DFT results

At the PBEsol level, a 6-atom molybdenum nucleus on the clean α-MoO3(010) surface (most stable configuration found, no reaction with the surface) (remark: the same calculation in r2SCAN+rVV10 missed its lab check; an atom lies within the surface; includes a change of depth between the clusters; a larger cell may hold a lower, longer shape) shows a dissociation energy into adsorbed 4-atom and 2-atom clusters of -1.18 eV.
At the r2SCAN+rVV10 level, a cluster of 6 rhodium atoms on a silanized, (101)-oriented α-cristobalite SiO2 substrate with 2.4 trimethylsilyloxy and 2.4 OH groups per square nanometre (most stable configuration found, no reaction with the surface) (remark: this method missed its lab check; may include a change of the surface itself; an atom lies within the surface; includes a change of depth between the clusters; rests on an intact structure that is metastable against reacting with the surface) shows a dissociation energy into adsorbed 4-atom and 2-atom clusters of 3.12 eV.